{"formula": "interstitial O near the orthorhombic Hf₀.₅Zr₀.₅O₂(100)/amorphous SiO₂ interface", "case": "a-SiO₂, 1.2 Å from interface 1, bonding 1 O + 1 Si (charge +2) / 1 Hf + 1 Si (charge -2)", "xc": "r2SCAN meta-GGA", "remark": "one site in one model; a metastable level in HSE06; not converged with the cell's size; the same calculation in HSE06 missed its lab check", "CTL (-1/-2) relative to the o-Hf₀.₅Zr₀.₅O₂ VBM [eV]": 1.28}